formula	symmetry	method	normalized volume derivative of the magnetic moment, (V/M)(dM/dV)	bulk modulus [GPa]
LaTiSi	P4/nmm	r²SCAN	0.46	62.0
Pd7Au	Fm-3m	r²SCAN	1.59	178